First-principles data

Calculations on Ti2RuAl (space group Fm-3m) with DFT (PBE) yield a density of states N(E) averaged over approximately EF ± 0.2 eV of 0.928 states/eV per atom and a Fermi velocity averaged over the Fermi surface of 2.327 10⁵ m/s.